Relaxed structures from a DFT study of these cases:
- a Ga dangling bond (backed by three N) with Mg in place of the Ga near the interface of SiO2 on the polar faces of Al0.25Ga0.75N
- a Ga dangling bond (backed by three N) near the interface of SiO2 on the polar faces of Al0.25Ga0.75N

They can include metastable forms and reference structures, such as a clean host or a free molecule. Learned potentials proposed many of the starting structures, and made any amorphous part.

A periodic cell (Al20Ga58H5MgN75O73Si33), relaxed in r2SCAN:
265
Lattice="11.4786 0 0 -0.4415 11.4701 0 0.8757 -0.6175 24.9292" pbc="T T T"
N 2.29 8.838 0.45
N 8.488 7.176 0.493
N 4.615 11.064 0.588
N 9.397 4.155 0.69
N 3.287 5.715 0.729
N 0.153 6.444 0.713
N 5.415 7.931 0.692
N 6.234 4.893 0.752
N 10.749 9.565 0.847
N 7.778 10.323 0.842
N 1.874 0.416 0.867
N 10.367 1.132 0.933
N 7.219 1.904 0.871
N 1.028 3.393 0.854
N 4.127 2.696 0.957
Ga 10.287 7.712 1.238
Ga 4.087 9.3 1.22
Ga 3.738 0.849 1.317
Ga 11.148 4.698 1.349
Ga 8.025 5.406 1.26
Ga 1.913 7.031 1.277
Ga 7.213 8.514 1.311
Al 1.046 10.066 1.288
Ga 6.786 0.084 1.352
Ga 9.007 2.391 1.413
Ga 2.78 3.973 1.437
Al 5.012 6.173 1.384
Al 9.479 10.854 1.44
Al 0.587 1.656 1.464
Ga 5.904 3.169 1.507
N 8.032 5.451 3.249
N 10.272 7.723 3.217
N 4.103 9.229 3.224
N 1.098 9.987 3.204
N 6.771 0.09 3.303
N 3.722 0.858 3.291
N 0.623 1.648 3.327
N 11.168 4.691 3.293
N 5.002 6.22 3.285
N 1.969 7.015 3.264
N 7.156 8.486 3.26
N 9.441 10.797 3.313
N 8.972 2.408 3.356
N 5.905 3.208 3.419
N 2.804 4 3.369
Ga 1.945 0.332 3.884
Ga 10.322 1.126 3.937
Ga 9.39 4.213 3.934
Al 6.317 4.979 3.928
Al 3.259 5.75 3.92
Ga 0.161 6.483 3.885
Ga 8.512 7.225 3.898
Al 5.421 7.99 3.87
Al 2.379 8.763 3.888
Ga 10.778 9.503 3.867
Ga 7.658 10.276 3.92
Ga 4.57 11.024 3.921
Ga 7.207 1.875 3.973
Ga 4.117 2.658 3.958
Ga 1.029 3.439 3.96
N 1.935 0.345 5.829
N 6.326 4.978 5.823
N 3.231 5.757 5.825
N 5.414 8.029 5.782
N 2.403 8.741 5.814
N 10.773 9.514 5.815
N 10.319 1.115 5.871
N 7.191 1.842 5.908
N 4.111 2.656 5.899
N 0.997 3.449 5.892
N 9.445 4.219 5.881
N 0.185 6.453 5.86
N 8.524 7.25 5.852
N 7.622 10.312 5.876
N 4.598 11.012 5.888
Al 1.926 6.986 6.434
Al 6.765 0.091 6.487
Ga 3.698 0.844 6.484
Ga 0.615 1.629 6.484
Ga 8.982 2.402 6.463
Ga 5.898 3.191 6.495
Ga 2.779 3.964 6.488
Al 11.185 4.699 6.472
Ga 8.081 5.468 6.524
Ga 5.01 6.25 6.513
Ga 10.304 7.745 6.467
Ga 7.176 8.509 6.501
Al 4.141 9.257 6.454
Ga 1.054 10.034 6.456
Ga 9.43 10.783 6.453
N 1.93 6.966 8.335
N 6.764 0.109 8.383
N 3.672 0.884 8.439
N 0.648 1.582 8.427
N 8.982 2.389 8.382
N 5.873 3.231 8.447
N 2.812 3.924 8.433
N 11.19 4.667 8.359
N 10.28 7.771 8.415
N 4.18 9.232 8.367
N 1.063 10.097 8.419
N 9.439 10.768 8.39
N 8.041 5.449 8.476
N 5.065 6.251 8.507
N 7.137 8.485 8.466
Ga 2.38 8.768 8.918
Al 1.952 0.369 9.045
Ga 10.309 1.102 8.981
Ga 7.214 1.911 9.027
Al 4.13 2.672 8.96
Ga 9.419 4.169 9.031
Ga 0.121 6.465 8.959
Ga 7.66 10.284 9.009
Ga 4.566 11.041 9.024
Ga 1.027 3.386 9.09
Al 6.327 4.955 9.139
Ga 3.28 5.703 9.067
Ga 8.517 7.245 9.114
Ga 10.778 9.538 9.079
Al 5.427 8.014 9.157
N 4.142 2.686 10.789
N 10.291 1.104 10.885
N 9.425 4.109 10.943
N 0.158 6.492 10.886
N 2.355 8.716 10.851
N 7.691 10.29 10.929
N 1.98 0.387 10.992
N 7.279 1.908 10.975
N 0.945 3.282 11.04
N 4.543 11.01 11.016
N 6.326 4.937 11.098
N 3.23 5.807 11.05
N 8.537 7.251 11.058
N 10.824 9.576 11.082
Al 1.878 6.986 11.194
N 5.358 8.096 11.151
Ga 6.796 0.117 11.527
Ga 3.8 0.977 11.453
Ga 11.192 4.668 11.538
Ga 9.428 10.825 11.536
Al 0.532 1.528 11.568
Al 9.031 2.368 11.564
Ga 5.849 3.073 11.571
Mg 2.77 3.921 11.579
Ga 1.171 10.06 11.576
Ga 8.163 5.413 11.67
Ga 7.222 8.549 11.701
Al 3.944 9.336 11.658
Ga 4.993 6.239 11.787
Ga 10.332 7.742 11.752
O 5.114 2.008 13.04
O 2.669 9.754 13.11
O 11.715 0.932 13.191
O 6.938 -0.043 13.302
O 9.325 2.138 13.259
O 11.416 5.121 13.287
H 10.539 7.858 13.267
O 8.717 5.276 13.385
O 7.502 8.928 13.477
O 4.984 5.999 13.617
O 9.078 11.038 13.763
Si 10.298 1.074 13.97
Si 7.489 10.426 14.056
Si 10.101 5.24 14.203
Si 5.203 2.299 14.639
O 3.304 7.712 14.603
Si 3.006 9.291 14.678
O 6.373 3.437 14.803
Si 4.127 6.348 14.935
O 4.385 10.075 14.91
O 3.684 2.77 15.017
O 2.933 5.236 15.123
O 10.15 4.004 15.242
O 10.114 6.551 15.193
O 10.628 1.456 15.507
O 5.553 1.051 15.596
O 6.905 10.517 15.578
O 1.145 3.239 15.703
Si 2.671 3.776 15.785
O 1.888 9.535 15.821
O 7.758 5.591 15.908
Si 5.355 10.946 15.865
Si 11.055 2.95 16.028
Si 7.131 4.076 16.093
O 4.999 6.528 16.329
Si 8.955 6.671 16.297
O 8.636 8.269 16.52
O 8.142 2.997 16.748
O 10.92 9.66 16.65
O 5.948 4.263 17.192
Si 0.966 9.391 17.165
O 3.048 3.847 17.328
Si 9.471 9.395 17.354
O 4.871 10.567 17.352
O 10.621 3.055 17.597
O 8.615 10.749 17.637
Si 5.584 5.762 17.678
O 9.47 6.187 17.757
O 1.064 7.93 17.91
Si 9.063 2.963 18.095
O 1.44 10.531 18.238
O 6.915 6.304 18.487
Si 3.137 4.619 18.729
O 4.393 5.648 18.756
Si 5.365 -0.467 18.908
O 8.871 1.588 18.899
O 1.819 5.533 18.938
Si 8.421 5.79 18.929
O 9.872 8.904 18.851
Si 8.468 0.034 18.971
O 4.48 0.882 19.111
O 8.565 4.174 19.068
O 6.893 -0.08 19.17
Si 1.371 7.054 19.268
Si 1.682 -0.382 19.765
O 3.37 3.417 19.765
O 4.441 9.717 19.79
O 2.097 1.167 19.975
O 2.597 7.795 20.014
Si 3.579 1.847 20.072
Si 9.952 9.834 20.189
O 11.182 10.871 20.173
O 8.893 6.502 20.296
O 11.569 6.864 20.264
O 8.65 10.77 20.278
Si 3.261 9.091 20.719
O 2.134 10.248 20.814
Si 10.186 7.117 21.061
O 10.063 8.712 21.326
O 4.346 1.908 21.489
O 5.774 -0.258 22.083
O 3.639 8.646 22.24
Si 5.245 1.165 22.589
O 10.102 6.452 22.568
O 5.341 4.173 23.245
O 1.544 7.317 23.247
O 6.144 8.637 23.164
O 11.479 4.275 23.288
O 2.749 4.706 23.346
O 6.451 1.933 23.362
O 10.195 1.915 23.384
O 8.777 4.104 23.386
O 7.396 6.253 23.4
O 1.544 0.88 23.495
O 4.68 6.603 23.543
Ga 6.012 10.377 23.525
O 8.2 -0.564 23.564
O 8.735 8.328 23.565
Si 2.694 8.38 23.553
O 10.335 10.35 23.614
O 4.123 0.671 23.73
Ga 7.016 3.714 23.733
Ga 1.185 5.574 23.688
Si 8.954 6.741 23.681
O 2.011 9.869 23.668
Si 10.206 3.46 23.802
Si 6.147 7.236 23.843
Ga 11.278 0.592 23.882
Si 4.199 5.072 23.856
Si 2.716 -0.049 24.035
Si 8.863 9.856 23.998
H 8.058 1.26 24.774
H 1.933 2.767 24.758
H 11.57 9.038 24.754
H 5.091 2.122 24.873

A periodic cell (Al20Ga58H5MgN75O73Si33, charge +1, net moment 1 μB), relaxed in HSE06:
265
Lattice="11.4786 0 0 -0.4415 11.4701 0 0.8757 -0.6175 24.9292" pbc="T T T"
N 8.456 7.204 0.512
N 2.26 8.868 0.476
N 4.574 11.096 0.602
N 9.364 4.186 0.711
N 3.252 5.744 0.745
N 0.124 6.474 0.731
N 5.383 7.961 0.715
N 6.197 4.92 0.766
N 1.849 0.45 0.875
N 10.33 1.162 0.95
N 7.183 1.935 0.886
N 0.995 3.426 0.872
N 10.719 9.594 0.863
N 7.74 10.344 0.858
N 4.093 2.72 0.969
Ga 10.257 7.741 1.249
Ga 4.054 9.329 1.231
Ga 6.751 0.112 1.349
Ga 3.704 0.878 1.336
Ga 7.987 5.433 1.266
Ga 1.881 7.061 1.29
Ga 7.179 8.537 1.321
Al 1.015 10.101 1.295
Ga 8.972 2.422 1.421
Ga 2.749 4.001 1.446
Ga 11.115 4.728 1.36
Al 4.977 6.2 1.395
Al 9.444 10.883 1.443
Al 0.553 1.686 1.466
Ga 5.865 3.199 1.517
N 10.239 7.747 3.232
N 4.065 9.255 3.239
N 1.064 10.016 3.218
N 6.732 0.118 3.304
N 3.685 0.889 3.31
N 0.589 1.679 3.333
N 11.133 4.722 3.309
N 7.995 5.475 3.259
N 4.962 6.246 3.297
N 1.933 7.042 3.281
N 7.117 8.511 3.271
N 9.403 10.825 3.32
N 8.936 2.438 3.366
N 5.866 3.235 3.433
N 2.77 4.03 3.384
Ga 1.905 0.362 3.884
Ga 10.288 1.156 3.929
Ga 9.355 4.241 3.938
Al 6.278 5.008 3.93
Al 3.221 5.78 3.932
Ga 0.13 6.509 3.895
Ga 8.473 7.249 3.894
Al 5.381 8.013 3.875
Al 2.342 8.787 3.897
Ga 10.741 9.531 3.86
Ga 7.617 10.303 3.91
Ga 4.535 11.048 3.916
Ga 7.171 1.9 3.965
Ga 4.079 2.691 3.965
Ga 0.993 3.469 3.961
N 1.89 0.376 5.837
N 6.281 5.007 5.831
N 3.189 5.785 5.846
N 8.481 7.272 5.846
N 5.37 8.043 5.792
N 2.358 8.763 5.836
N 10.73 9.541 5.813
N 10.287 1.148 5.869
N 7.154 1.865 5.902
N 4.072 2.685 5.918
N 0.964 3.479 5.897
N 9.41 4.244 5.893
N 0.154 6.476 5.883
N 7.578 10.338 5.87
N 4.559 11.034 5.883
Ga 8.942 2.422 6.45
Ga 10.26 7.767 6.44
Al 4.105 9.281 6.442
Ga 1.008 10.064 6.442
Ga 9.385 10.817 6.425
Al 6.723 0.116 6.473
Ga 3.66 0.86 6.457
Ga 0.576 1.67 6.486
Ga 5.871 3.216 6.473
Ga 2.735 3.998 6.489
Al 11.153 4.718 6.482
Ga 8.04 5.493 6.509
Ga 4.962 6.269 6.53
Al 1.892 7.007 6.463
Ga 7.134 8.533 6.481
N 6.713 0.138 8.374
N 3.634 0.9 8.418
N 0.612 1.641 8.441
N 8.934 2.403 8.373
N 5.846 3.251 8.433
N 2.781 3.949 8.447
N 11.165 4.679 8.379
N 1.898 6.985 8.399
N 10.225 7.79 8.386
N 7.091 8.504 8.446
N 4.142 9.258 8.356
N 1.008 10.133 8.419
N 9.385 10.809 8.362
N 7.998 5.466 8.465
N 5.007 6.255 8.546
Al 4.095 2.693 8.85
Ga 0.058 6.492 8.933
Ga 2.349 8.817 8.891
Al 1.909 0.418 8.999
Ga 10.273 1.134 8.961
Ga 7.171 1.929 9.02
Ga 9.374 4.181 8.989
Ga 10.697 9.559 9.012
Ga 7.609 10.309 8.97
Ga 4.525 11.059 9.012
Al 6.294 4.967 9.136
Ga 8.466 7.263 9.079
Al 5.384 8.033 9.139
Ga 1.036 3.427 9.159
Ga 3.236 5.682 9.159
N 4.243 2.588 10.693
N 2.3 8.806 10.842
N 10.264 1.139 10.868
N 9.373 4.112 10.905
N 11.566 6.533 10.866
N 7.639 10.316 10.885
N 1.928 0.44 10.966
N 7.222 1.923 10.985
N 8.49 7.265 11.021
N 10.719 9.597 11.008
N 4.494 11.028 11.009
N 0.977 3.368 11.124
N 6.304 4.946 11.113
Al 1.815 7.072 11.09
N 5.317 8.109 11.108
N 3.122 5.823 11.18
Ga 1.026 10.109 11.347
Ga 6.75 0.117 11.509
Ga 3.727 0.948 11.465
Al 0.502 1.608 11.549
Al 8.993 2.377 11.544
Ga 11.107 4.712 11.454
Ga 9.363 10.863 11.504
Ga 5.846 3.117 11.642
Ga 7.175 8.565 11.639
Ga 8.158 5.447 11.651
Ga 4.944 6.262 11.744
Ga 10.26 7.777 11.73
Al 3.923 9.335 11.692
Mg 2.099 4.558 12.603
O 5.002 2.08 13.077
O 11.712 1.012 13.166
O 9.284 2.147 13.24
O 11.701 5.118 13.237
H 10.538 7.897 13.24
O 2.969 9.549 13.216
O 6.919 -0.104 13.277
O 9.05 5.358 13.25
O 7.564 8.908 13.394
O 5.126 6.09 13.561
O 9.091 11.049 13.636
Si 10.284 1.088 13.917
Si 7.527 10.392 13.989
Si 10.349 5.249 14.171
O 3.056 4.878 14.599
Si 5.277 2.149 14.697
O 6.467 3.276 14.833
Si 4.188 6.174 14.845
O 3.199 7.441 14.763
Si 3.15 9.063 14.768
O 10.374 3.951 15.116
O 4.589 9.668 15.132
O 10.295 6.495 15.218
O 3.847 2.56 15.353
O 5.616 0.802 15.49
O 10.618 1.397 15.468
O 7.06 10.44 15.538
O 1.267 3.04 15.625
Si 2.749 3.662 15.714
O 7.903 5.472 15.83
O 1.988 9.426 15.844
Si 5.5 10.745 15.908
Si 11.156 2.853 15.974
Si 7.259 3.967 16.083
O 5.022 6.228 16.251
Si 9.077 6.575 16.277
O 8.741 8.163 16.513
O 8.318 2.923 16.699
O 11.001 9.573 16.668
O 2.956 4.333 17.121
O 6.107 4.126 17.216
Si 1.052 9.303 17.178
Si 9.548 9.305 17.363
O 5.118 10.482 17.436
O 10.76 3.021 17.539
Si 5.684 5.622 17.653
O 9.574 6.077 17.73
O 8.66 10.639 17.653
O 1.137 7.859 17.961
Si 9.209 2.896 18.065
O 1.525 10.462 18.223
O 7.023 6.211 18.408
Si 3.196 4.665 18.676
O 9.043 1.512 18.843
O 4.519 5.598 18.759
Si 8.519 5.702 18.901
O 9.94 8.83 18.864
Si 8.577 -0.019 18.981
O 8.68 4.088 19.039
Si 5.073 10.935 18.981
O 4.557 0.766 19.111
O 1.921 5.519 19.133
O 7.012 -0.056 19.27
O 3.462 3.285 19.427
Si 1.435 7.044 19.359
Si 1.772 -0.425 19.735
O 2.142 1.14 19.888
O 4.589 9.647 19.857
Si 3.638 1.786 19.977
O 2.651 7.821 20.07
Si 10.038 9.771 20.192
O 11.296 10.765 20.175
O 8.962 6.426 20.266
O 11.62 6.847 20.331
O 8.772 10.745 20.286
Si 3.355 9.098 20.764
O 2.278 10.297 20.799
Si 10.208 7.075 21.081
O 10.077 8.664 21.341
O 4.347 1.959 21.416
O 5.726 -0.214 22.104
O 3.653 8.671 22.302
Si 5.197 1.222 22.571
O 10.066 6.443 22.593
O 6.136 8.672 23.2
O 5.315 4.227 23.251
O 11.456 4.3 23.32
O 1.531 7.348 23.278
O 6.398 1.983 23.353
O 10.157 1.951 23.408
O 8.748 4.14 23.419
O 2.728 4.743 23.36
O 7.366 6.285 23.424
O 1.495 0.904 23.526
Ga 5.974 10.415 23.533
O 8.163 -0.54 23.595
O 4.654 6.643 23.579
O 8.721 8.349 23.577
Si 2.675 8.411 23.587
O 10.295 10.375 23.648
O 4.06 0.752 23.703
Ga 6.982 3.75 23.738
Ga 1.165 5.603 23.705
Si 8.924 6.763 23.699
O 2 9.903 23.684
Si 10.176 3.494 23.823
Ga 11.232 0.62 23.895
Si 4.174 5.112 23.873
Si 6.123 7.268 23.868
Si 2.684 -0.01 24.041
Si 8.824 9.875 24.016
H 8.026 1.294 24.791
H 1.899 2.794 24.778
H 11.539 9.073 24.773
H 5.055 2.134 24.885

A periodic cell (Al20Ga58H5MgN75O73Si33), relaxed in HSE06:
265
Lattice="11.4786 0 0 -0.4415 11.4701 0 0.8757 -0.6175 24.9292" pbc="T T T"
N 8.492 7.179 0.494
N 2.299 8.836 0.455
N 4.619 11.064 0.597
N 9.401 4.157 0.694
N 3.292 5.714 0.729
N 0.16 6.443 0.717
N 5.42 7.931 0.697
N 6.237 4.891 0.753
N 1.88 0.414 0.875
N 10.369 1.134 0.939
N 7.221 1.904 0.878
N 1.032 3.392 0.86
N 10.755 9.563 0.85
N 7.78 10.32 0.854
N 4.131 2.692 0.962
Ga 10.293 7.711 1.238
Ga 4.091 9.299 1.222
Ga 3.742 0.847 1.325
Ga 11.153 4.696 1.349
Ga 8.026 5.407 1.256
Ga 1.92 7.031 1.276
Ga 7.217 8.51 1.312
Al 1.052 10.064 1.286
Ga 6.789 0.084 1.357
Ga 9.009 2.393 1.414
Ga 2.786 3.971 1.435
Al 5.016 6.171 1.383
Al 9.484 10.854 1.439
Al 0.59 1.654 1.466
Ga 5.905 3.17 1.51
N 8.033 5.449 3.244
N 10.272 7.718 3.215
N 4.104 9.226 3.223
N 1.101 9.982 3.203
N 6.771 0.088 3.305
N 3.724 0.856 3.295
N 0.625 1.646 3.327
N 11.168 4.69 3.292
N 5.003 6.217 3.282
N 1.97 7.011 3.261
N 7.157 8.483 3.258
N 9.442 10.794 3.311
N 8.971 2.406 3.355
N 5.905 3.206 3.42
N 2.806 3.998 3.367
Ga 1.947 0.328 3.878
Ga 10.322 1.123 3.927
Ga 9.39 4.211 3.928
Al 6.318 4.976 3.923
Al 3.26 5.747 3.917
Ga 0.162 6.48 3.879
Ga 8.511 7.221 3.894
Al 5.421 7.987 3.865
Al 2.382 8.757 3.883
Ga 10.779 9.499 3.859
Ga 7.657 10.273 3.913
Ga 4.571 11.019 3.919
Ga 7.207 1.873 3.969
Ga 4.118 2.658 3.955
Ga 1.03 3.438 3.953
N 1.934 0.339 5.822
N 6.324 4.973 5.817
N 3.23 5.751 5.82
N 8.521 7.245 5.844
N 5.413 8.023 5.774
N 2.401 8.735 5.808
N 10.77 9.508 5.805
N 10.316 1.111 5.861
N 7.189 1.838 5.902
N 4.108 2.651 5.895
N 0.996 3.445 5.884
N 9.442 4.214 5.873
N 0.184 6.449 5.853
N 7.62 10.307 5.867
N 4.595 11.007 5.882
Al 1.925 6.979 6.424
Al 4.141 9.25 6.441
Ga 1.05 10.028 6.441
Ga 9.427 10.778 6.439
Al 6.764 0.085 6.476
Ga 3.695 0.839 6.474
Ga 0.612 1.624 6.468
Ga 8.98 2.397 6.452
Ga 5.895 3.187 6.486
Ga 2.776 3.959 6.48
Al 11.183 4.693 6.46
Ga 8.078 5.463 6.514
Ga 5.009 6.246 6.502
Ga 10.3 7.739 6.455
Ga 7.172 8.505 6.49
N 11.184 4.66 8.345
N 1.927 6.959 8.326
N 6.759 0.104 8.37
N 3.666 0.875 8.429
N 0.64 1.577 8.409
N 8.977 2.383 8.369
N 5.869 3.226 8.436
N 2.808 3.918 8.424
N 10.273 7.762 8.401
N 4.177 9.223 8.352
N 1.055 10.086 8.402
N 9.432 10.761 8.373
N 8.036 5.442 8.463
N 5.063 6.244 8.493
N 7.133 8.478 8.453
Al 4.127 2.667 8.946
Ga 0.115 6.457 8.938
Ga 2.378 8.762 8.898
Al 1.939 0.36 9.015
Ga 10.302 1.095 8.962
Ga 7.209 1.906 9.013
Ga 9.413 4.163 9.016
Ga 7.654 10.278 8.992
Ga 4.564 11.028 9.003
Ga 1.02 3.379 9.07
Al 6.323 4.949 9.131
Ga 3.281 5.697 9.05
Ga 8.509 7.236 9.1
Al 5.424 8.006 9.143
Ga 10.767 9.529 9.059
N 4.14 2.67 10.777
N 2.346 8.711 10.831
N 10.282 1.094 10.863
N 9.42 4.105 10.926
N 0.154 6.483 10.863
N 7.684 10.286 10.909
N 1.963 0.372 10.961
N 7.272 1.901 10.956
N 0.937 3.275 11.018
N 3.227 5.801 11.032
N 8.529 7.242 11.04
N 4.534 10.998 10.993
N 6.319 4.93 11.088
N 5.353 8.089 11.132
N 10.809 9.568 11.058
Al 1.873 6.977 11.159
Ga 3.775 0.953 11.382
Ga 6.787 0.111 11.505
Al 0.52 1.522 11.536
Al 9.027 2.361 11.537
Mg 2.764 3.912 11.536
Ga 11.186 4.662 11.523
Ga 1.15 10.045 11.524
Ga 9.418 10.82 11.523
Ga 5.847 3.066 11.565
Al 3.936 9.323 11.648
Ga 8.159 5.406 11.66
Ga 10.325 7.73 11.728
Ga 7.216 8.545 11.678
Ga 4.988 6.236 11.774
O 5.141 2.065 13.048
O 2.715 9.692 13.106
O 11.714 0.923 13.157
O 9.332 2.141 13.23
H 10.536 7.846 13.247
O 6.923 -0.063 13.277
O 11.407 5.13 13.264
O 8.72 5.274 13.373
O 7.512 8.929 13.448
O 4.984 6.04 13.606
O 9.071 11.046 13.716
Si 10.301 1.076 13.936
Si 7.487 10.423 14.026
Si 10.101 5.241 14.191
Si 5.225 2.31 14.647
O 3.315 7.702 14.691
Si 3.022 9.278 14.69
O 6.378 3.455 14.838
Si 4.147 6.336 14.946
O 4.381 10.084 14.94
O 3.704 2.741 15.053
O 2.966 5.208 15.103
O 10.175 4.005 15.227
O 10.11 6.547 15.185
O 10.641 1.456 15.469
O 5.594 1.052 15.579
O 6.921 10.511 15.551
O 1.164 3.226 15.691
Si 2.688 3.763 15.785
O 1.877 9.542 15.806
O 7.772 5.582 15.926
Si 5.379 10.951 15.862
Si 11.073 2.942 16.005
Si 7.149 4.07 16.122
O 5.031 6.481 16.335
Si 8.966 6.664 16.302
O 8.647 8.259 16.53
O 10.919 9.657 16.657
O 8.173 2.993 16.751
O 5.987 4.241 17.241
Si 0.971 9.393 17.156
O 3.043 3.868 17.33
Si 9.474 9.389 17.361
O 4.928 10.587 17.362
O 10.648 3.035 17.576
O 8.609 10.735 17.647
Si 5.608 5.742 17.697
O 9.486 6.182 17.758
O 1.079 7.939 17.913
Si 9.097 2.954 18.091
O 1.443 10.537 18.224
O 6.936 6.289 18.505
Si 3.146 4.623 18.734
O 4.409 5.641 18.767
Si 5.393 -0.458 18.918
O 8.903 1.581 18.895
Si 8.446 5.778 18.932
O 9.879 8.905 18.856
Si 8.485 0.034 18.98
O 1.835 5.542 18.953
O 4.498 0.884 19.116
O 8.608 4.165 19.067
O 6.914 -0.064 19.205
Si 1.388 7.064 19.27
Si 1.695 -0.383 19.751
O 3.378 3.412 19.76
O 4.462 9.724 19.793
O 2.111 1.163 19.963
O 2.619 7.802 20.006
Si 3.59 1.846 20.068
Si 9.968 9.834 20.189
O 11.202 10.863 20.171
O 8.92 6.49 20.295
O 11.589 6.88 20.272
O 8.675 10.777 20.284
Si 3.278 9.096 20.713
O 2.15 10.248 20.795
Si 10.201 7.121 21.061
O 10.069 8.713 21.326
O 4.347 1.906 21.489
O 5.781 -0.246 22.105
O 3.641 8.651 22.237
Si 5.24 1.173 22.596
O 10.103 6.464 22.571
O 5.359 4.207 23.235
O 6.145 8.641 23.181
O 11.48 4.288 23.297
O 1.564 7.314 23.26
O 10.209 1.925 23.39
O 6.433 1.951 23.373
O 8.783 4.107 23.397
O 2.763 4.708 23.352
O 7.401 6.262 23.406
O 1.546 0.872 23.518
Ga 6.018 10.381 23.537
O 8.204 -0.562 23.588
O 4.679 6.618 23.558
O 8.733 8.333 23.574
Si 2.71 8.379 23.558
O 10.334 10.351 23.642
O 4.12 0.677 23.735
Ga 7.02 3.723 23.733
Ga 1.2 5.573 23.692
Si 8.957 6.749 23.683
O 2.03 9.867 23.68
Si 10.212 3.467 23.807
Ga 11.279 0.594 23.889
Si 4.21 5.082 23.858
Si 6.152 7.239 23.852
Si 2.722 -0.051 24.047
Si 8.863 9.856 24.016
H 8.059 1.258 24.784
H 1.936 2.755 24.766
H 11.575 9.043 24.76
H 5.1 2.109 24.879
